DFT results

compound  system  theory  charge on the La atom from Hirshfeld population analysis (HPA) [e]  Hirshfeld charge q(Cl) per atom [e]  net Hirshfeld charge on the diethylamide ligand [e]  Hirshfeld spin population ρ_spin(La)  Hirshfeld Nα − Nβ for each Cl atom  Hirshfeld ρ_spin(NEt2)
gaseous LaCl2(NEt2)⁻  doublet, anion of: dichloro(diethylamido)lanthanum  ωB97X-D3(BJ)  0.22  -0.42  -0.37  0.93  0.01  0.05